Ni5Si3 (space group P63/mcm, hexagonal), neutral V_Ni (5-fold site), 32-atom cell by r²SCAN+rVV10 (remark: doubtful: the average over energy may be far from the value at the Fermi level itself, and can even change the other way) -> density of states within about 0.4 eV of the Fermi level 0.358 states/eV per atom